Simulation summary

Task: estimate the GGA-PBEsol result for NaCl-type tin(II) sulfide.
Answer: relative energy vs. the Cmcm polymorph 27.88 meV/atom

Q: What does GGA-PBEsol give for alpha-cristobalite SiO2 [P41212]?
A: The relative energy vs. the Cmcm polymorph is -10.00 meV/atom.

Task: estimate the DFT-LDA result for SnTe [P63/mmc] (remark: doubtful: it includes the strain energy of another functional's geometry).
Answer: relative energy vs. the Cmcm polymorph 149.7 meV/atom

Q: What does MACE-MPA-0 (machine-learned potential) give for AgNbO3 [P4/mbm]?
A: The relative energy vs. the Cmcm polymorph is 4.15 meV/atom.

Task: estimate the PET-OMAD-S (machine-learned potential) result for copper monoselenide (CuSe) [#194] (remark: doubtful: it includes the strain energy of another functional's geometry).
Answer: relative energy vs. the Cmcm polymorph 14.37 meV/atom

Task: estimate the TPSS result for lithium tantalate (LiTaO₃) [#62] (remark: doubtful: it includes the strain energy of another functional's geometry).
Answer: relative energy vs. the Cmcm polymorph -73.48 meV/atom

Task: estimate the r2SCAN meta-GGA result for AgCl [Pm-3m].
Answer: relative energy vs. the Cmcm polymorph 93.39 meV/atom

Task: estimate the WC result for cubic calcium titanium oxide [#221] (started as Pm-3m) (remark: doubtful: it includes the strain energy of another functional's geometry).
Answer: relative energy vs. the Cmcm polymorph 54.29 meV/atom

Task: estimate the vdW-DF result for SZO (SrZrO₃) [#74].
Answer: relative energy vs. the Cmcm polymorph -1.30 meV/atom

Task: estimate the r2SCAN meta-GGA result for barium tungstate (BaWO₄) [#141] (remark: doubtful).
Answer: relative energy vs. the Cmcm polymorph -50.34 meV/atom

Task: estimate the MACE-MPA-0 (machine-learned potential) result for ilmenite-type sodium niobium oxide [#148].
Answer: relative energy vs. the Cmcm polymorph -19.72 meV/atom

Task: estimate the SevenNet-l3i5 (machine-learned potential) result for magnesium dititanate (MgTi₂O₅) [#59].
Answer: relative energy vs. the Cmcm polymorph 138.6 meV/atom